With PET-MAD-S 1.6+D3(BJ) (machine-learned potential), we obtain for the (110) surface of indium(III) antimonide (InSb) (film 6.9 angstroms in thickness) a surface energy σ of 0.60 J/m².
With rSCAN, we obtain for the (100) surface of WNbSi₄ in C2/m, No. 12 (film 8.0 angstroms in thickness) a work function φ of 4.41 eV.
With r2SCAN+rVV10, we obtain for a sheet of epsilon-InSe in P-6m2 (3 layers) an ionization energy of 5.77 eV.
With SevenNet-0+D3(BJ) (machine-learned potential), we obtain for the (11-20) surface of ordered Cd₀.₅Zn₀.₅Te in P3m1, No. 156 (film 8.8 angstroms in thickness) a surface energy σ of 0.32 J/m².